Calculated properties

B2Cr2Pt in Immm / r2SCAN-L (remark: not the ground state; doubtful: it includes the strain energy of another functional's geometry) / formation energy: -0.1 eV per atom
MgS2 in R-3m / hybrid DFT (HSE06) / calculated smallest direct gap: 2.198 eV
CdFePt6 in P4/mmm / r2SCAN+SOC / net magnetic moment: 0.6 μB per atom
ClF4NO in I4cm, at p = 1 GPa / r2SCAN+D3(BJ) / calculated smallest direct gap: 2.356 eV
MnS2 in P63mc, -3.6% biaxial strain in the (0001) plane / rev-vdW-DF2 / mean in-plane stress, positive in tension: -3.192 GPa
Al3As6Ga4InSb2 in Cm, +2.4% strain applied along the [100] axis / DFT (PBEsol) / volume: 25 Å³ per atom
CdMg2Te4Zn in P-4m2 / DD-RSH-CAM / calculated band gap: 2.7 eV
HgNi2Sc3 in P4/mmm / DFT (r2SCAN) / formation energy: -0.5 eV per atom